Simulation summary

r2SCAN+rVV10 gives Si5H8Cl4 in I-4 an rms vibrational amplitude of silicon along a single axis at T = 298 K of 0.149 angstrom, an rms vibrational amplitude of hydrogen along a single axis at T = 298 K of 0.236 angstrom and an rms vibrational amplitude of chlorine along a single axis at T = 298 K of 0.174 angstrom.
DFT-r2SCAN predicts that CaBiO3 in R3 has an rms vibrational amplitude of calcium along a single axis at T = 298 K of 0.085 angstrom, an rms vibrational amplitude of bismuth along a single axis at T = 298 K of 0.071 angstrom and an rms vibrational amplitude of oxygen along a single axis at T = 298 K of 0.095 angstrom.
DFT-r2SCAN predicts that palladium tetrafluoride (PdF₄) in Fdd2 has an rms vibrational amplitude of palladium along a single axis at T = 298 K of 0.087 angstrom and an rms vibrational amplitude of fluorine along a single axis at T = 298 K of 0.122 angstrom.
DFT-r2SCAN predicts that ZnAg₂SiO₄ in Pc has an rms vibrational amplitude of silver along a single axis at T = 298 K of 0.148 angstrom, an rms vibrational amplitude of zinc along a single axis at T = 298 K of 0.106 angstrom, an rms vibrational amplitude of silicon along a single axis at T = 298 K of 0.092 angstrom and an rms vibrational amplitude of oxygen along a single axis at T = 298 K of 0.117 angstrom.
r2SCAN+rVV10 gives Cd₅Te₄S in R3m an rms vibrational amplitude of cadmium along a single axis at T = 298 K of 0.163 angstrom, an rms vibrational amplitude of tellurium along a single axis at T = 298 K of 0.147 angstrom and an rms vibrational amplitude of sulfur along a single axis at T = 298 K of 0.128 angstrom.
r2SCAN+rVV10 gives SnAg₂Te₂Se in Cmc2₁ an rms vibrational amplitude of silver along a single axis at T = 298 K of 0.210 angstrom, an rms vibrational amplitude of tin along a single axis at T = 298 K of 0.130 angstrom, an rms vibrational amplitude of tellurium along a single axis at T = 298 K of 0.163 angstrom and an rms vibrational amplitude of selenium along a single axis at T = 298 K of 0.143 angstrom.
r2SCAN+rVV10 predicts that yttrium gold telluride (YAuTe₂) in R3m has an rms vibrational amplitude of yttrium along a single axis at T = 298 K of 0.116 angstrom, an rms vibrational amplitude of gold along a single axis at T = 298 K of 0.142 angstrom and an rms vibrational amplitude of tellurium along a single axis at T = 298 K of 0.114 angstrom.
r2SCAN+rVV10 predicts that potassium hexachlorotellurate (K₂TeCl₆) in P2₁/c has an rms vibrational amplitude of tellurium along a single axis at T = 298 K of 0.147 angstrom.
DFT-r2SCAN gives ZnInON in Pmc21 an rms vibrational amplitude of zinc along a single axis at T = 298 K of 0.087 angstrom, an rms vibrational amplitude of indium along a single axis at T = 298 K of 0.079 angstrom, an rms vibrational amplitude of oxygen along a single axis at T = 298 K of 0.085 angstrom and an rms vibrational amplitude of nitrogen along a single axis at T = 298 K of 0.082 angstrom.
r2SCAN+rVV10 predicts that silver aluminum telluride (AgAlTe₂) in Pmn2₁ has an rms vibrational amplitude of silver along a single axis at T = 298 K of 0.197 angstrom, an rms vibrational amplitude of aluminum along a single axis at T = 298 K of 0.127 angstrom and an rms vibrational amplitude of tellurium along a single axis at T = 298 K of 0.140 angstrom.
r2SCAN+U gives manganese tungsten oxide (Mn₃WO₆) in R3 an rms vibrational amplitude of manganese along a single axis at T = 298 K of 0.085 angstrom, an rms vibrational amplitude of tungsten along a single axis at T = 298 K of 0.064 angstrom and an rms vibrational amplitude of oxygen along a single axis at T = 298 K of 0.085 angstrom.
DFT-r2SCAN gives Ag₂SrGeSe₂S₂ in C2 an rms vibrational amplitude of silver along a single axis at T = 298 K of 0.174 angstrom, an rms vibrational amplitude of strontium along a single axis at T = 298 K of 0.145 angstrom, an rms vibrational amplitude of germanium along a single axis at T = 298 K of 0.104 angstrom, an rms vibrational amplitude of selenium along a single axis at T = 298 K of 0.118 angstrom and an rms vibrational amplitude of sulfur along a single axis at T = 298 K of 0.124 angstrom.
DFT-r2SCAN gives HgAg₂GeSeS₃ in Cm an rms vibrational amplitude of silver along a single axis at T = 298 K of 0.224 angstrom, an rms vibrational amplitude of mercury along a single axis at T = 298 K of 0.186 angstrom, an rms vibrational amplitude of germanium along a single axis at T = 298 K of 0.108 angstrom, an rms vibrational amplitude of selenium along a single axis at T = 298 K of 0.155 angstrom and an rms vibrational amplitude of sulfur along a single axis at T = 298 K of 0.139 angstrom.
r2SCAN+rVV10 predicts that 3R-niobium disulfide has an rms vibrational amplitude of niobium along a single axis at T = 298 K of 0.077 angstrom and an rms vibrational amplitude of sulfur along a single axis at T = 298 K of 0.084 angstrom.
r2SCAN+U gives magnesium nickel tungsten oxide (MgNiW₂O₈) in P1 an rms vibrational amplitude of magnesium along a single axis at T = 298 K of 0.077 angstrom, an rms vibrational amplitude of nickel along a single axis at T = 298 K of 0.071 angstrom, an rms vibrational amplitude of tungsten along a single axis at T = 298 K of 0.059 angstrom and an rms vibrational amplitude of oxygen along a single axis at T = 298 K of 0.078 angstrom.
r2SCAN+rVV10 gives Mg2Cd2Te3Se in C2 an rms vibrational amplitude of magnesium along a single axis at T = 298 K of 0.140 angstrom, an rms vibrational amplitude of cadmium along a single axis at T = 298 K of 0.151 angstrom, an rms vibrational amplitude of tellurium along a single axis at T = 298 K of 0.131 angstrom and an rms vibrational amplitude of selenium along a single axis at T = 298 K of 0.127 angstrom.
DFT-r2SCAN gives the Rb-Ga compound RbGa₃ in I-4m2 an rms vibrational amplitude of rubidium along a single axis at T = 298 K of 0.138 angstrom and an rms vibrational amplitude of gallium along a single axis at T = 298 K of 0.106 angstrom.
r2SCAN+rVV10 gives calcium indium aluminum selenide (Ca₂InAlSe₅) in Cmc2₁ an rms vibrational amplitude of calcium along a single axis at T = 298 K of 0.128 angstrom, an rms vibrational amplitude of indium along a single axis at T = 298 K of 0.111 angstrom, an rms vibrational amplitude of aluminum along a single axis at T = 298 K of 0.103 angstrom and an rms vibrational amplitude of selenium along a single axis at T = 298 K of 0.108 angstrom.
r2SCAN+rVV10 predicts that CuHgInTe3 in Cm has an rms vibrational amplitude of copper along a single axis at T = 298 K of 0.145 angstrom, an rms vibrational amplitude of mercury along a single axis at T = 298 K of 0.174 angstrom, an rms vibrational amplitude of indium along a single axis at T = 298 K of 0.132 angstrom and an rms vibrational amplitude of tellurium along a single axis at T = 298 K of 0.126 angstrom.
r2SCAN+U predicts that Ni(O2)F in C2221 has an rms vibrational amplitude of nickel along a single axis at T = 298 K of 0.087 angstrom, an rms vibrational amplitude of oxygen along a single axis at T = 298 K of 0.089 angstrom and an rms vibrational amplitude of fluorine along a single axis at T = 298 K of 0.095 angstrom.
DFT-r2SCAN gives lanthanum rhodium phosphide (LaRhP) in I4₁md an rms vibrational amplitude of lanthanum along a single axis at T = 298 K of 0.087 angstrom, an rms vibrational amplitude of rhodium along a single axis at T = 298 K of 0.088 angstrom and an rms vibrational amplitude of phosphorus along a single axis at T = 298 K of 0.086 angstrom.
r2SCAN+U gives Mg2MnTaO6 in P1 an rms vibrational amplitude of magnesium along a single axis at T = 298 K of 0.074 angstrom, an rms vibrational amplitude of manganese along a single axis at T = 298 K of 0.060 angstrom, an rms vibrational amplitude of tantalum along a single axis at T = 298 K of 0.055 angstrom and an rms vibrational amplitude of oxygen along a single axis at T = 298 K of 0.072 angstrom.
DFT-r2SCAN gives manganese monogermanide (MnGe) in P2₁3 an rms vibrational amplitude of manganese along a single axis at T = 298 K of 0.081 angstrom and an rms vibrational amplitude of germanium along a single axis at T = 298 K of 0.086 angstrom.
r2SCAN+U predicts that magnesium indium tungsten oxide (Mg₂InWO₆) in P1 has an rms vibrational amplitude of magnesium along a single axis at T = 298 K of 0.073 angstrom, an rms vibrational amplitude of indium along a single axis at T = 298 K of 0.063 angstrom, an rms vibrational amplitude of tungsten along a single axis at T = 298 K of 0.054 angstrom and an rms vibrational amplitude of oxygen along a single axis at T = 298 K of 0.074 angstrom.